DFT results

Q: What does PBE give for a free-standing 2D crystal of GST124 (GeSb2Te4) (biaxially strained in plane by +2%)?
A: The mean distance to the nearest neighbour is 3.004 Å, the height between the outermost atoms is 10.94 Å, the shortest distance from Te to its first shell of neighbours is 2.860 Å and the longest distance from Te to its first shell of neighbours is 3.327 Å.

Task: estimate the PBEsol result for LiIr2Tl [No. 194] (using the LiCo2Tl cell parameters).
Answer: mean distance to the nearest neighbour 2.466 Å and mean distance from the Ir site to its 11 nearest neighbours 2.629 Å

Task: estimate the HSE06@PBE result for ordered Ga1.5Al0.5BN3 [No. 8] (at p = 12 GPa).
Answer: calculated band gap 4.45 eV

Q: What does WC give for ordered Ge0.25Si0.75C [No. 156] (uniaxial [0001] strain of +1.5%)?
A: The mean electron effective mass is 0.35 electron masses.

Q: What does PBE give for ordered Mg0.25Cd0.25Zn0.5O [No. 156]?
A: The shear modulus (Hill average) is 33.45 GPa, the Young's modulus (Hill average) is 91.32 GPa, the elastic constant C11 is 157.4 GPa, the elastic constant C12 is 87.13 GPa and the elastic constant C13 is 85.64 GPa.

Task: estimate the PW91 result for V2CSi [No. 166] (+2.25% biaxial strain parallel to (0001), zero out-of-plane strain) (remark: doubtful: the average over energy may be far from the value at the Fermi level itself, and can even change the other way).
Answer: density of states within about 0.2 eV of the Fermi level 1.036 states/eV per atom

Task: estimate the PET-MAD-S 1.6 (machine-learned potential) result for La2HfN2S2 [No. 187].
Answer: volume 20.2 Å³ per atom

Q: What does LDA give for ordered Al1.5Ga0.5S3 [No. 146] (remark: doubtful: it includes the strain energy of another functional's geometry)?
A: The formation energy is -1.07 eV per atom.

Task: estimate the LDA result for ordered PbSi1.5Ge0.5C2 [No. 156].
Answer: density of states within about 0.2 eV of the Fermi level 0.155 states/eV per atom

Q: What does PBEsol give for SrAl2ZrO6 [R32] (remark: doubtful)?
A: The hole mass (harmonic mean over directions) is 1.926 m_e.

Q: What does PBE0 give for zinc-blende cuprous bromide (uniaxial [110] strain of +1.6%)?
A: The calculated smallest direct gap is 2.863 eV.
As measured, unstrained CuBr (F-43m) has a band gap of 3.08 eV.

Task: estimate the HSE03 result for Pb2Bi2Te5 [No. 8].
Answer: calculated smallest direct gap 0.364 eV

Q: What does PBE give for Fe3Ni5 [No. 25]?
A: The longest distance from Ni to its first shell of neighbours is 2.588 Å.

Q: What does PBEsol give for NaNbN2 [No. 166] ((0001) plane strained biaxially by +1%)?
A: The volume is 12.0 Å³ per atom.

Q: What does PBEsol give for Si8CGe7 [No. 38]?
A: The density of states within about 0.4 eV of the Fermi level is 0.080 states/eV per atom.

Task: estimate the PBEsol result for ordered Mg0.8Cd0.2O [No. 71] (at p = 4 GPa).
Answer: longest distance from Mg to its first shell of neighbours 2.194 Å and change in volume -2.414 %